Computed values

compound & symmetry & theory & minimum tellurium–oxygen bond distance d_min [Å] & minimum palladium–oxygen bond distance d_min [Å] & minimum cesium–oxygen bond distance d_min [Å] \\
\hline
Cs2PdTeO6 & P-3m1 & DFT (r2SCAN) & 1.95 & 2.03 & 3.26 \\